Cs2PuI6 (Fm-3m) by r²SCAN+U → average QTAIM charge of Cs 0.87 e, average QTAIM charge of Pu 1.86 e, average QTAIM charge of I -0.60 e
La2CoInBi (P4/mmm) by r²SCAN+rVV10 → interband contribution to ε2 at 3 eV 18, interband contribution to ε2 at 5 eV 7.2
Nb6Al7 (R-3m) by r2SCAN meta-GGA → 4d-projected electron count per Nb site in the occupied bands 4.3, occupied Nb 4d band centre relative to EF -2.11 eV, 3p-projected electron count per Al site in the occupied bands 2.2, occupied Al 3p band centre relative to EF -3.93 eV
C1 Ti1 Zr1 (No. 12) by r2SCAN meta-GGA → stiffness matrix element C46 12.0 GPa
Br6 Cs1 Np1 Rb1 (No. 163) by r²SCAN+rVV10 → average volume per atom 41 Å³/atom
LaCuO2 (P63/mmc) by GW (G0W0 from r²SCAN) → quasiparticle weight at the valence band maximum 0.68, QP weight at the CBM 0.80
S4 Sc1 Tl2 Y1 (No. 10) by r²SCAN+rVV10 → energy above the convex hull 13 meV per atom, E_coh 4.86 eV per atom, crystallographic density Dx 5.73 g/cm3, SOC-corrected formation energy -1.621 eV per atom
O8 Ra3 Ta2 (No. 166) by HSE06 hybrid DFT → calculated band-gap energy 5.7 eV
Ga3 Ti2 Zr3 (No. 193) by r2SCAN meta-GGA (remark: metallic, and in good metals electrons carry most of the heat) → bulk modulus divided by modulus of rigidity 1.56, compressional wave velocity 5.84 km/s, transverse acoustic velocity 3.44 km/s, mean sound speed 3.81 km/s, Debye temperature θD 427 K, minimal lattice thermal conductivity (k_min) 1.0 W m⁻¹ K⁻¹
Ge2 Pd1 Sr1 (No. 63) by r2SCAN meta-GGA → 4d-projected electron count per Pd site in the occupied bands 9.3, occupied Pd 4d band centre relative to EF -3.61 eV, 4s-projected electron count per Ge site in the occupied bands 1.5, occupied Ge 4s band centre relative to EF -8.53 eV, 4p-projected electron count per Ge site in the occupied bands 3.0, occupied Ge 4p band centre relative to EF -2.80 eV
Pt1 Ti1 V2 (No. 131) by r2SCAN meta-GGA → color coordinate L* 85, CIE a* 0.00, b* value 4, CIE 1976 a,b chroma 4
C9H12O3S (No. 4) by r²SCAN+rVV10 → me* (DOS) 2.2 m₀, effective density of states for electrons at T = 300 K 8.1e+19 cm⁻³, E_CB2 − E_CB1 0.21 eV, hole effective mass mh* 14 m₀, valence-band density-of-states effective mass 17 m₀, Nv at 300 K 1.7e+21 cm⁻³
Ac3 K4 Pa1 S8 (No. 166) by r²SCAN+rVV10 → Pa–S nearest-neighbor distance 2.84 Å, Ac–S nearest-neighbor distance 2.98 Å, K–S nearest-neighbor distance 3.21 Å
Ba3 Cr1 Np2 O9 (No. 8) by r²SCAN+U → energy above the convex hull 28 meV per atom, crystallographic density Dx 7.82 g/cm3
Ag1 I1 (No. 186) by r²SCAN shifted to the HSE06 gap + spin-orbit coupling → RI (long-wavelength limit) 2.25, high-frequency dielectric constant 5.08, 589 nm refractive index 2.41, optical birefringence (λ → ∞) 0.143, birefringence at 589 nm 0.193, direct absorption onset at α = 1 μm⁻¹ 2.36 eV; vs experiment: Ag1 I1 (iodyrite, P63mc): size of the birefringence 0.01 (single crystal, at 589 nm); Ag1 I1 (phase not stated): refractive index 2.1 (infrared); Ag1 I1 (zincblende, F-43m): electronic permittivity 4.9
ordered MgHf0.5Ti0.5 (No. 160) by r2SCAN meta-GGA → bulk elastic modulus 68 GPa